First-principles data

compound & space group & method & wire-grid extinction ratio at 193 nm [dB] & wire-grid transmittance at 193 nm [%] \\
\hline
Nd5Mg2 & C2/c & Meep, on r2SCAN & 7.1 & 23 \\
Sc3Zn2Al & Cmmm & Meep, on r2SCAN & 19.7 & 36 \\
hexagonal YInO3 & P63cm & Meep, on r2SCAN with the gap of HSE06 & 10.3 & 55 \\
GaSn2Bi & R3m & Meep, on r2SCAN+rVV10 & 7.5 & 27 \\